GGA-PBEsol predicts that MoCo8Ni (P3m1) has a net magnetic moment μ of 1.25 μB/atom.
GGA-PBE predicts that Mn2Co21B6 (Fm-3m) has a net magnetic moment μ of 0.95 μB/atom.
r²SCAN gives Al1 Cr1 Fe1 Sb1 (P2$_{1}$) a net magnetic moment μ of 1.12 μB/atom.
r²SCAN predicts that B4 Mg3 Mn3 O12 (R3) has a net magnetic moment μ of 0.23 μB/atom.
GGA-PBEsol gives B2 Co1 Ni2 Pt1 (Fmm2) (fixed MnCoNi$_{2}$B$_{2}$ cell) a net magnetic moment μ of 0.12 μB/atom.
LAK predicts that Co3 Cu2 Ni3 (P4mm) has a net magnetic moment μ of 0.93 μB/atom.
GGA-PBEsol predicts that Na5 Ni1 O2 S1 (P4/mmm) ((100) plane strained biaxially by +1%) has a net magnetic moment μ of 0.11 μB/atom.
GGA-PBE gives Ba2 Fe1 O6 V1 (Pmm2) ((100) plane strained biaxially by -3%) a net magnetic moment μ of 0.37 μB/atom.
HSE predicts that As2 Cl2 Sn1 V1 (P2/m) (under 0.5 GPa) has a net magnetic moment μ of 0.24 μB/atom.
PBE+D3(BJ) gives Re3 S6 Ta1 Te2 (P-6m2) a net magnetic moment μ of 0.07 μB/atom.
LDA predicts that Mn2 O4 Zn1 (Imma) (under biaxial strain of +1% in the (001) plane, other dimensions fixed) has a net magnetic moment μ of 0.29 μB/atom.
GGA-PBEsol gives MoMnO4 (Cmmm) (at 5 GPa) a net magnetic moment μ of 0.39 μB/atom.